DFT (r2SCAN) gives an O atom (bonded to 2 Ga and 1 Zn; 3.61 Å from the defect) at an O vacancy holding one H (charge +1; as H on metal; the missing O was bonded to 2 In and 1 Ga; nearest metals Ga at 1.9 Å, In at 2.4 Å, In at 2.9 Å, Zn at 3.3 Å and Zn at 4.0 Å) in low-density amorphous structure of InGaZnO4 at 4.75 grams per cubic centimetre (remark: not checked against measurements; a learned potential made the glass; without the cell's charged background, about 0.2 eV higher per unit of positive charge; with the core hole its sign may differ) an initial-state O 1s core-level binding energy shift relative to the O average in the defect-free film of 0.51 eV and an initial-state ΔBE(O 1s) vs. the same atom without the defect of -0.04 eV.